Al2BaO7Sb2 in R32, -1.2% [11-20] uniaxial strain by DFT (r2SCAN) -> calculated bandgap 3.77 eV
Ba3HfO9SnTi in P3m1 by hybrid DFT (HSE06) (remark: doubtful: it includes the strain energy of another functional's geometry) -> excess enthalpy over a mechanical mixture of P-3m1 Ba3HfSn2O9 and P-3m1 Ba3HfTi2O9 -1.151 meV per atom
Al2Mg3O6 in R3m, at the lattice parameters of Mg3Ga2O6 by DSH -> calculated bandgap 6.93 eV
As2BaP in C2/m by DFT (r2SCAN) -> electron band mass 0.42 m₀
AlAs4Ga2In in Pmm2 by PET-OMAD-S (machine-learned potential) -> lowest q = 0 optical phonon frequency ν_opt (minus sign if imaginary) 49.33 cm^-1
AgAl5Ni4 in P4/mmm by HSE03 -> DOS within ~0.2 eV of E_F 0.282 states/eV per atom
Ga3In2P5 in R3m by DFT (PBEsol) -> electron band mass 0.11 m₀
WRu3 in P4/mmm by rev-vdW-DF2 -> DOS within ~0.2 eV of E_F 0.995 states/eV per atom, Hill-averaged shear modulus G_H 158.7 GPa, Hill-averaged Young's modulus 408.4 GPa, Poisson's ratio ν_H in the Hill approximation 0.287, longitudinal acoustic velocity (polycrystalline average) 6.112 km/s, transverse sound velocity v_t of the polycrystalline aggregate 3.343 km/s